Simulation summary

With transition-state theory on rev-vdW-DF2//r²SCAN+rVV10 (no better than guessing on published processes), we obtain for the initial uptake of bis(2,4-dimethylpentadienyl)ruthenium after the inhibitor acetylacetone (enol) (100 Pa; a full layer wherever it stays) on clean Ru(0001) vs. amorphous SiO2 with 4.1 OH/nm² (precursor at 10 Pa) (remark: this method missed its lab check on sticking probabilities; first steps on ideal surfaces, not a film's selectivity; one patch of a glass that a learned potential made; the slab has a lower form; this approach missed its lab check on selectivity; uptake on Ru(0001) may be too high; uptake on SiO2 is rough) a base-10 logarithm of the uptake rate on Ru(0001) relative to SiO2 at 150 °C of -1.3, a base-10 logarithm of the uptake rate on Ru(0001) relative to SiO2 at 250 °C of -1.7 and a base-10 logarithm of the uptake rate on Ru(0001) relative to SiO2 at 350 °C of -1.6.